{"compound": "amorphous InGaZnO₄ generated with a cooling rate of 3 K/ps", "system": "O atom (bonded to 1 In, 1 Ga and 2 Zn; 3.90 Å from the defect) at interstitial H (charge -1; as H on metal; nearest metals Zn at 1.8 Å, In at 2.0 Å, In at 2.4 Å, Ga at 2.7 Å and Ga at 2.7 Å)", "method": "LAK on r2SCAN geometries", "remark": "such values missed their lab check; a learned potential made the glass; usually not the lowest form at this charge", "quadrupole coupling C_Q of ¹⁷O [MHz]": 1.69}